crystal & symmetry & case & theory & remark & conduction band minimum below the vacuum level [eV] \\
\hline
SrNi$_2$ZnF$_8$(010) surface & Cmmm, No. 65 & film 10.5 angstroms in thickness & HSE06 & - & 2.8 \\
V$_2$CdBr$_6$ & - & v$_\text{Br}^{0}$ (next to 1 Cd and 2 V) in a sheet, calculated in a cell of 27 atoms & r2SCAN & not the ground state; doubtful & 5.7 \\
ordered Mg$_{0.5}$Hg$_{0.5}$O(001) surface & C2/c, No. 15 & film 8.0 angstroms in thickness & HSE06 & - & 2.8 \\
ordered In$_{0.5}$Al$_{0.5}$As$_{0.25}$Sb$_{0.75}$(11$\bar{2}$0) surface & P3m1, No. 156 & film 6.6 angstroms in thickness & EV93 & - & 4.0 \\
RaO & - & (11$\bar{2}$0) thin film, approximately 12 Å thick, with Ba on the outermost Ra sites & PBEsol & - & 0.8 \\
MgMnBi$_2$S$_4$Cl$_2$(010) surface & C2/m, No. 12 & film 3.8 angstroms in thickness & HSE06 & not the ground state & 3.6 \\
MoSeTe & Imm2, No. 44 & 2D form, 2 ML & HSE06 & - & 3.8 \\
GaAl2As3 & Pmn21 & (010) surface, 12.1 Å film & PBEsol+D3(BJ) & - & 4.2 \\
ordered W$_{0.5}$Mo$_{0.5}$S$_2$ & Cm, No. 8 & 2D form, 2 ML & rev-vdW-DF2 & doubtful & 4.4 \\
Ca$_2$VO$_4$(010) surface & Pbam, No. 55 & film 13.7 angstroms in thickness & PBEsol & - & 2.0 \\
ordered AlAs$_{0.5}$Sb$_{0.5}$(11$\bar{2}$0) surface & P3m1, No. 156 & film 8.3 angstroms in thickness & vdW-DF3-opt1 & - & 3.9 \\
Na$_3$GaI$_4$(100) surface & I4/mmm, No. 139 & film 12.8 angstroms in thickness & WC & - & 2.3 \\